formula & space group & theory & magnetic polarization J [T] & spin polarization at the Fermi level [%] \\
\hline
Co$_2$MnW & Fm$\bar{3}$m & r²SCAN & 1.54 & 34 \\